Computed values

PBEsol predicts that Ba4H4AtCl3 (space group I4mm) has a static dielectric constant of 11.8.

r2SCAN+D3(BJ) gives MgCu2SiS4 (space group I-42m) (+2.25% biaxial strain in the (001) plane) a static dielectric constant of 8.4.

PBEsol predicts that InAl2As2P (space group Pm) has a static dielectric constant of 12.4.

r2SCAN predicts that coesite (SiO2) (+0.5% biaxial strain in the (010) plane) has a static dielectric constant of 5.0. When unstrained SiO2 (amorphous, fused quartz) is measured, the static permittivity is 3.9 (at 1 MHz).

PBEsol gives LiLu2NbO6 (space group R3) a static dielectric constant of 17.1.

PBEsol gives In2Al5As4P3 (space group R3m) (+1% biaxial strain in the (0001) plane) (remark: doubtful) a static dielectric constant of 12.3.

r2SCAN predicts that tetragonal perovskite SrZrO3 has a static dielectric constant of 44.8. In the lab, SrZrO3 (Pnma) shows a static permittivity of 30 (ceramic, at 11 GHz).

r2SCAN+D3(BJ) gives CaGa2SiN4 (space group I-42m) a static dielectric constant of 11.2.

r2SCAN predicts that KPt2Se3 (space group R-3m) (on the lattice of RbPt2Se3) (remark: doubtful) has a static dielectric constant of 12.2.

r2SCAN gives CsClF6 (space group R-3) (-1.6% biaxial strain in the (0001) plane) a static dielectric constant of 8.4.

PBEsol predicts that SrCaSn2TeS3 (space group Pm) (remark: doubtful) has a static dielectric constant of 31.2.

r2SCAN predicts that LaNbO4 (space group I41/a) (+0.8% biaxial strain in the (001) plane) has a static dielectric constant of 16.8. Measurements on unstrained LaNbO4 (phase not stated) find a static permittivity of 19.3 (ceramic, sintered at 1250 C).